At the HSE06+D3(BJ) level, ZrTa₂MoS₈ [Pmm2] shows a DOS within ~0.4 eV of E_F of 0.202 states/eV per atom, a near-E_F spin polarization of 30.00 % and a maximum atom-resolved spin moment of 0.347 μB.